Simulation summary

crystal, space group, system, theory, remark, "chlorine adsorption energy ΔE_ads per adatom (referenced to ½ Cl2, negative if favorable, without zero-point correction) [eV]"
AlRu, Pm-3m, "freestanding 1.04-nm-thick (100)-oriented thin film, thickness 7 atomic layers, two Al-terminated surfaces, plus an ordered top-side Cl adlayer, areal density 5.6 at./nm²", RPBE on rescaled r²SCAN geometries, not checked against measurements, -2.22